DFT results

Ba$_{3}$SrSb$_{2}$O$_{9}$ (space group P$\bar{1}$, No. 2) by r2SCAN (remark: without LO-TO splitting) => highest optical phonon frequency at Γ 747 cm^-1
BaAuP (space group P6$_{3}$/mmc, No. 194) by r2SCAN + spin-orbit coupling (remark: The undoped crystal's own electrons and holes change the coefficient by 10 μV/K or more up to 10²⁰ per cm³ at 300 K, up to 10²⁰ at 600 K and up to 10²⁰ at 900 K, and the second set's often at heavier doping and lower temperature too. Those values, of which some even have their sign reversed, hang on the overlap, and on giving electrons and holes the same relaxation time. r2SCAN can close a real gap) => intrinsic S at 300 K -28 uV/K, intrinsic S at 600 K -35 uV/K, intrinsic S at 900 K -32 uV/K
Ba$_{2}$ZrSnO$_{6}$ (space group Fm$\bar{3}$m, No. 225) by r2SCAN => vibrational free energy at 50 K 55 meV/atom, vibrational free energy at 100 K 52 meV/atom, vibrational free energy at 200 K 40 meV/atom, vibrational free energy at 298 K 20 meV/atom, vibrational free energy at 600 K -82 meV/atom, vibrational free energy at 1000 K -273 meV/atom
alpha-CdP$_{2}$ by r2SCAN (remark: signs depend on the cell's orientation) => piezoelectric charge coefficient d15 -0.4 pC/N, piezoelectric charge coefficient d24 1.3 pC/N, piezoelectric charge coefficient d31 -1.0 pC/N, piezoelectric charge coefficient d32 -0.1 pC/N, piezoelectric charge coefficient d33 0.5 pC/N
Zr(PO$_{4}$)F (space group C2/c, No. 15) by r2SCAN => specific isochoric heat capacity c$_{v}$ at T = 298 K 0.581 J/g·K
B2 FeCo (space group Pm$\bar{3}$m, No. 221), at T = 300 K by r2SCAN => cubic-to-harmonic force ratio in percent at classical thermal displacements 11, four-phonon scattering as a percentage of all scattering of heat-carrying phonons 21, Wigner coherence term as a percentage of total κ$_{L}$ 0.00
InSbSe (space group Cm, No. 8), electrons in the conduction band by HSE06 + spin-orbit coupling => thermoelectric power (TEP) at 900 K with doping of 1e+18 per cubic centimetre -505 uV/K, thermoelectric power (TEP) at 900 K with doping of 1e+19 per cubic centimetre -314 uV/K, thermoelectric power (TEP) at 900 K with doping of 1e+20 per cubic centimetre -171 uV/K
Cs$_{2}$AlP$_{3}$O$_{10}$ (space group P2$_{1}$/c, No. 14), at T = 600 K by r2SCAN => κ$_{ph}$ ∥ a 0.53 W/(m·K), κ$_{ph}$ ∥ b 0.63 W/(m·K), lattice thermal conductivity along the c axis 0.79 W/(m·K)
Nb2PS10 (space group P21212) by r2SCAN+rVV10 => Nb phonon band center 236 cm^-1, P phonon band center 411 cm^-1, S phonon band center 271 cm^-1
Sr$_{3}$SeS$_{2}$ (space group Immm, No. 71), mobile holes (h⁺) by r2SCAN + spin-orbit coupling => thermoelectric power (TEP) at 900 K with doping of 1e+18 per cubic centimetre 700 uV/K, thermoelectric power (TEP) at 900 K with doping of 1e+19 per cubic centimetre 502 uV/K, thermoelectric power (TEP) at 900 K with doping of 1e+20 per cubic centimetre 310 uV/K, thermoelectric power (TEP) at 900 K with doping of 1e+21 per cubic centimetre 150 uV/K
Ba2YInS5 (space group Cmc21), at 300 K by r2SCAN+rVV10 => Λ$_{median}$ of heat-carrying phonons 24 nm, median v$_{g}$ (heat carriers) 1.9 km/s, median heat-carrier lifetime 12 ps
Y$_{3}$In$_{3}$HfSe$_{8}$ (space group R$\bar{3}$m, No. 166) by r2SCAN+rVV10 => u$_{rms}$,∥c(Y, 298 K) 0.116 angstrom, root mean square atomic displacement (Y, ⊥ c, 298 K) 0.088 angstrom, u$_{rms}$,∥c(In, 298 K) 0.177 angstrom, root mean square atomic displacement (In, ⊥ c, 298 K) 0.162 angstrom, u$_{rms}$,∥c(Hf, 298 K) 0.103 angstrom, root mean square atomic displacement (Hf, ⊥ c, 298 K) 0.090 angstrom
Na$_{3}$VOS$_{3}$ (space group Pnma, No. 62) by r2SCAN => highest longitudinal-optic (LO) polar mode frequency 918 cm^-1
Zn$_{4}$P$_{6}$ON$_{12}$ (space group I$\bar{4}$3m, No. 217) by r2SCAN => mean on-site force constant Φ$_{ii}$ of Zn 140 N/m, mean on-site force constant Φ$_{ii}$ of P 796 N/m, mean on-site force constant Φ$_{ii}$ of O 137 N/m, mean on-site force constant Φ$_{ii}$ of N 463 N/m
BaCaMgTe3 (space group Cmcm), electrons by r2SCAN + spin-orbit coupling => thermoelectric power (TEP) at 300 K with doping of 1e+18 per cubic centimetre -395 uV/K, thermoelectric power (TEP) at 300 K with doping of 1e+19 per cubic centimetre -205 uV/K, thermoelectric power (TEP) at 300 K with doping of 1e+20 per cubic centimetre -65 uV/K
MnAl$_{2}$SeS$_{3}$ (space group P1, No. 1) by r2SCAN => magnetization M 0.00 Bohr magnetons per atom